Compound, Symmetry, System, expt., Theory, Remark, Result
TiSn2O6, "P4_2/mnm, tetragonal", -, -, G0W0@r²SCAN, -, "electron Fermi-surface complexity factor from one-shot GW 1.2; G0W0 electron effective mass along the lightest direction 0.56 m0; m_e* (G0W0, heaviest direction) 1.86 m0; assured electron complexity factor (G0W0) 1.2; assured m*_DOS,e (G₀W₀) 1.20 m0"
Zr6FeGa2, "P-62m, hexagonal", -, -, r²SCAN, -, percentage of the positive CTE contribution offset by negative-Grüneisen modes at 300 K (r2SCAN) 0.00 %; r2SCAN full-QHA average linear CTE at 300 K 11.0 ×10⁻⁶ K⁻¹
In6Si2O7, "P-3, trigonal", -, -, r²SCAN, -, crystal density 4.91 g/cm^3; formation energy ΔE_cp relative to the most competing phases 106 meV atom⁻¹; cohesive energy 4.64 eV atom⁻¹
NaSb, "P2_1/c, monoclinic", (100) face, -, r²SCAN, -, γ_surf 0.18 J/m2
LiNi6Si4, "P-6m2, hexagonal", -, -, r²SCAN, -, crystal density 6.00 g/cm^3; formation energy ΔE_cp relative to the most competing phases 8 meV atom⁻¹; cohesive energy 4.87 eV atom⁻¹; DOS at E_F 0.30 per eV per atom
Pt5ZnAl2, "Cmmm, orthorhombic", -, -, "r²SCAN, from the Fermi surface", -, mean intraband plasma frequency 3.06 eV
LiNbO3-type zinc metastannate, "R3c, rhombohedral", -, -, r²SCAN+rVV10, -, crystal density 6.91 g/cm^3; formation energy ΔE_cp relative to the most competing phases 22 meV atom⁻¹; cohesive energy 4.56 eV atom⁻¹
Ca2Al6O11, "Pnnm, orthorhombic", -, -, PBE0, -, calculated E_g (direct) 6.76 eV; crystal density 3.21 g/cm^3; formation energy ΔE_cp relative to the most competing phases 19 meV atom⁻¹
ordered Cd0.25Zn0.75S, "I-42m, tetragonal", -, -, TASK, -, TASK-calculated energy separation between the lowest direct gap and the fundamental gap 0.00 eV
BaAgGa6, "P4/mmm, tetragonal", -, -, "Meep, on r²SCAN", -, wire grid polarizer contrast ratio at 365 nm 31.9 dB; WGP transmission T (λ = 365 nm) 71 %
HgAuTeF, "P2_1/m, monoclinic", (100) face, -, r²SCAN, perhaps lowered by a distortion, γ_surf 0.17 J/m2
1T-TiTe2, P-3m1, -, -, r²SCAN, -, root-mean-square Fermi speed ⟨v_F²⟩^(1/2) 4.54 10⁵ m/s; intraband plasma frequency for a-axis polarisation 3.39 eV; plasma frequency along the b axis 3.39 eV; c-axis plasma frequency 2.05 eV
LaZnGa3, "I4mm, tetragonal", spin-orbit: if heavy, -, "phonons alone in r²SCAN, at 300 K", -, "intrinsic (phonon-limited) resistivity ρ_e-ph at T = 300 K (r²SCAN plus SOC correction, if any) 23.48 micro-ohm cm; r2SCAN electron mean free path at 300 K, including any spin-orbit correction 10.8 nm"
Pd5TlP, P4/mmm, (001) surface, -, r²SCAN, -, γ_surf 1.17 J/m2
CaPbTeO6, "P312, trigonal", -, -, r²SCAN, -, "lattice thermal conductivity κ_a at 300 K from r2SCAN BTE calculations 6.53 W/m·K; b-axis lattice thermal conductivity at 300 K from the Boltzmann transport equation with r2SCAN 6.53 W/m·K; lattice thermal conductivity κ_L in the c direction at 300 K from the phonon BTE with the r2SCAN functional 3.53 W/m·K; Λ at κ_cum/κ_L = 0.5 (r2SCAN phonon BTE, 300 K) 37.0 nm; κ_L (avg., isotopically pure, 300 K, r2SCAN-BTE) 5.58 W/m·K; relative weight of four-phonon processes in the scattering of heat-conducting phonons at 300 K (r2SCAN Boltzmann transport) 4.0 %"
Rb3AuSi4, Pmmn, -, -, r²SCAN, -, modulus of rigidity (G) 12 GPa; Young's modulus of elasticity 30 GPa
gallium(III) telluride, "Cc, monoclinic", -, -, PBEsol, -, modulus of rigidity (G) 18 GPa; Young's modulus of elasticity 44 GPa
ordered Mg0.25Cd0.75S, "P-43m, cubic", -, -, r²SCAN, -, crystal density 4.12 g/cm^3; formation energy ΔE_cp relative to the most competing phases 11 meV atom⁻¹; cohesive energy 3.11 eV atom⁻¹
Ge3P4, "P-43m, cubic", temperature: 300, -, HSE06, -, BTE-predicted c-direction phonon thermal conductivity κ_ph at 300 K in HSE06 24.74 W/m·K
Al4V2O9, "P-3c1, trigonal", -, -, r²SCAN, -, magnetic moment per atom 0.00 Bohr magnetons per atom
Sn4As3, "R-3m, rhombohedral", -, -, PBEsol, -, formation energy -0.09 eV atom⁻¹
Cs2CaSe2, "Ibam, orthorhombic", (010) face, -, r²SCAN+rVV10, -, ionization potential 3.78 eV
TiTaSbO6, P-1, (001) surface, -, r²SCAN, -, γ_surf 0.52 J/m2
α-vanadium pentoxide, "Pmmn, orthorhombic", -, electronic permittivity 4, r²SCAN+U, -, optical dielectric constant 4.93; frequency of the lowest-lying optical mode 66 1/cm; highest optical phonon frequency for q → 0 including the nonanalytic term 1110 1/cm; Pekar factor 1/ε_∞ − 1/ε_0 0.140